Calculated properties

Calculations on Fe3Al2Si3 [P-1] with r2SCAN meta-GGA yield a rms displacement along one axis (Al, 0 K) of 4.9 pm, a rms displacement along one axis (Al, 300 K) of 7.3 pm, a rms displacement along one axis (Si, 0 K) of 4.5 pm, a rms displacement along one axis (Si, 300 K) of 6.3 pm, a rms displacement along one axis (Fe, 0 K) of 3.5 pm and a rms displacement along one axis (Fe, 300 K) of 5.2 pm.
With r2SCAN meta-GGA, we obtain for chalcopyrite CuAlSe2 a rms displacement along one axis (Al, 0 K) of 5.2 pm, a rms displacement along one axis (Al, 300 K) of 9.6 pm, a rms displacement along one axis (Cu, 0 K) of 5.4 pm, a rms displacement along one axis (Cu, 300 K) of 13.2 pm, a rms displacement along one axis (Se, 0 K) of 4.2 pm and a rms displacement along one axis (Se, 300 K) of 9.5 pm.
With r2SCAN meta-GGA, we obtain for delafossite YCuO2 [R-3m] a rms displacement along one axis (O, 0 K) of 5.5 pm, a rms displacement along one axis (O, 300 K) of 8.8 pm, a rms displacement along one axis (Cu, 0 K) of 5.1 pm, a rms displacement along one axis (Cu, 300 K) of 12.0 pm, a rms displacement along one axis (Y, 0 K) of 3.8 pm and a rms displacement along one axis (Y, 300 K) of 8.7 pm.
Calculations on ordered ZnTe0.5Se0.5 [P-4m2] with r2SCAN meta-GGA yield a rms displacement along one axis (Zn, 0 K) of 4.9 pm, a rms displacement along one axis (Zn, 300 K) of 11.6 pm, a rms displacement along one axis (Se, 0 K) of 4.2 pm, a rms displacement along one axis (Se, 300 K) of 9.8 pm, a rms displacement along one axis (Te, 0 K) of 3.8 pm and a rms displacement along one axis (Te, 300 K) of 9.8 pm.
Calculations on Ba3TeSe2 [Immm] with r2SCAN meta-GGA yield a rms displacement along one axis (Se, 0 K) of 4.8 pm, a rms displacement along one axis (Se, 300 K) of 11.2 pm, a rms displacement along one axis (Te, 0 K) of 4.1 pm, a rms displacement along one axis (Te, 300 K) of 10.8 pm, a rms displacement along one axis (Ba, 0 K) of 4.1 pm and a rms displacement along one axis (Ba, 300 K) of 10.9 pm.
Calculations on GaSb with r2SCAN meta-GGA yield a rms displacement along one axis (Ga, 0 K) of 4.5 pm, a rms displacement along one axis (Ga, 300 K) of 10.7 pm, a rms displacement along one axis (Sb, 0 K) of 3.9 pm and a rms displacement along one axis (Sb, 300 K) of 9.9 pm.
Calculations on ordered AgCd0.5Zn1.5GaS4 [P1] with r2SCAN meta-GGA yield a rms displacement along one axis (Ag, 0 K) of 5.2 pm, a rms displacement along one axis (Ag, 300 K) of 15.0 pm, a rms displacement along one axis (Cd, 0 K) of 4.6 pm and a rms displacement along one axis (Cd, 300 K) of 12.5 pm.
Calculations on ordered CdSe0.25S0.75 [Pmn2_1] with r2SCAN meta-GGA yield a rms displacement along one axis (S, 0 K) of 5.3 pm, a rms displacement along one axis (S, 300 K) of 11.9 pm, a rms displacement along one axis (Se, 0 K) of 4.5 pm, a rms displacement along one axis (Se, 300 K) of 12.2 pm, a rms displacement along one axis (Cd, 0 K) of 4.7 pm and a rms displacement along one axis (Cd, 300 K) of 13.7 pm.
With r2SCAN meta-GGA, we obtain for monoclinic InSe [C2/m] a rms displacement along one axis (Se, 0 K) of 4.5 pm, a rms displacement along one axis (Se, 300 K) of 11.7 pm, a rms displacement along one axis (In, 0 K) of 4.4 pm and a rms displacement along one axis (In, 300 K) of 12.6 pm.
Calculations on FeAl3 [P4_2/mnm] with r2SCAN meta-GGA yield a rms displacement along one axis (Al, 0 K) of 5.2 pm, a rms displacement along one axis (Al, 300 K) of 8.2 pm, a rms displacement along one axis (Fe, 0 K) of 3.6 pm and a rms displacement along one axis (Fe, 300 K) of 5.7 pm.
With r2SCAN meta-GGA, we obtain for cubic Hf3N4 [I-43d] a rms displacement along one axis (N, 0 K) of 5.0 pm, a rms displacement along one axis (N, 300 K) of 6.1 pm, a rms displacement along one axis (Hf, 0 K) of 2.7 pm and a rms displacement along one axis (Hf, 300 K) of 5.6 pm.
Calculations on ordered In0.75Al0.25N [Cm] with r2SCAN meta-GGA yield a rms displacement along one axis (N, 0 K) of 5.2 pm, a rms displacement along one axis (N, 300 K) of 7.2 pm, a rms displacement along one axis (Al, 0 K) of 4.4 pm, a rms displacement along one axis (Al, 300 K) of 6.5 pm, a rms displacement along one axis (In, 0 K) of 3.4 pm and a rms displacement along one axis (In, 300 K) of 6.9 pm.